With SCAN, we obtain for CsIF$_{2}$ in R$\bar{3}$m a hole effective mass (harmonic mean over directions) of 2.110 m₀.

Calculations on In$_{2}$GaBN$_{4}$ in I$\bar{4}$2m with DFT (PBEsol) yield a bulk modulus B$_{0}$ of 186 GPa.

With N12, we obtain for Ba$_{2}$ZnAl in Imm2 (biaxially strained by -0.75% in the (100) plane) (remark: doubtful: the k-mesh, or the interpolation on it, may be too coarse) a density of states within about 0.2 eV of the Fermi energy of 0.715 states/eV per atom, an average band velocity magnitude at E$_{F}$ of 3.724 10⁵ m/s and an E$_{strain}$ of 0.780 meV/atom.

With DFT (r2SCAN), we obtain for Cu$_{2}$GaAsSe$_{4}$ in I$\bar{4}$ a volume per atom of 23.1 A^3/atom.